First-principles data

| Compound | Symmetry | Case | Theory | Remark | (+/0) thermodynamic transition level above the valence band edge [eV] | (+/0) thermodynamic transition level below the conduction band edge [eV] | (0/-) thermodynamic transition level above the valence band edge [eV] | (0/-) thermodynamic transition level below the conduction band edge [eV] |
|---|---|---|---|---|---|---|---|---|
| h-BN | P6_3/mmc | chromium atom occupying a boron lattice site (Cr(B)) | HSE06 hybrid DFT | less sure for a partly filled d or f shell; the host's gap may be too narrow; this method missed its lab check | 1.88 | 3.63 | 4.33 | 1.18 |